Simulation summary

SiO₂ on the polar planes of GaN, added Si atom (bonded to 3 N at 1.69 to 1.72 Å; 1.3 Å into the GaN from the interface at the Ga face (0001) of GaN) at a Ga dangling bond (backed by three N) with Si in place of the Ga (charge +2; 1.3 Å into the GaN from the interface at the Ga face (0001) of GaN) in a stack / HSE06 (remark: one small model of the interface) / ground-state IAO charge of Si: 1.49 e
(100)-oriented orthorhombic Hf₀.₅Zr₀.₅O₂ on amorphous SiO₂, Si atom (bonded to 3 O at 1.63 to 1.64 Å and 1 Si at 2.33 Å; 1.3 Å from the defect's centre; 5.2 Å into the amorphous SiO2 from the interface) at an O vacancy (charge 0; 5.8 Å into the amorphous SiO2 from the interface) in a stack / HSE06 (remark: one small model of the interface; the alloy is an ordered stand-in) / ground-state IAO charge of Si: 1.37 e
amorphous SiO₂/amorphous InGaZnO₄ heterostructure, Si atom (bonded to 3 O at 1.62 to 1.65 Å and 1 Si at 2.39 Å; 1.3 Å from the defect's centre; 3.8 Å into the amorphous SiO2 from the interface) at an O vacancy (charge 0; 3.2 Å into the amorphous SiO2 from the interface) in a stack / HSE06 (remark: one small model of the interface) / ground-state IAO charge of Si: 1.40 e
HfO2 on Si(001), Si atom (bonded to 1 Cl at 2.14 Å and 3 Si at 2.31 to 2.41 Å; bonded to the added Cl; 1.0 Å into the Si from the interface) at a Si dangling bond (backed by three Si) with added Cl (charge 0; at the interface) in a stack / HSE06 (remark: one small model of the interface) / ground-state IAO charge of Si: 0.23 e
rutile SnO₂(101) covered with amorphous SiO₂, Si atom (bonded to 4 O at 1.60 to 1.63 Å; 5.5 Å into the amorphous SiO2 from the interface) in a stack / HSE06 (remark: one small model of the interface) / ground-state IAO charge of Si: 1.86 e
SiO₂-on-silicon system with (001) substrate orientation, Si atom (bonded to 1 H at 1.60 Å and 3 Si at 2.34 Å; bonded to the added H; 8.1 Å into the Si from the interface) at interstitial H (charge +1; 7.0 Å into the Si from the interface) in a stack / HSE06 (remark: one small model of the interface) / ground-state IAO charge of Si: 0.23 e
Al₂O₃-on-silicon system with (001) substrate orientation, Si atom (bonded to 4 Si at 2.35 to 2.36 Å; 5.8 Å from the defect's centre; 7.2 Å into the Si from the interface) at interstitial H (charge -1; 7.4 Å into the Si from the interface) in a stack / HSE06 (remark: one small model of the interface) / ground-state IAO charge of Si: 0.00 e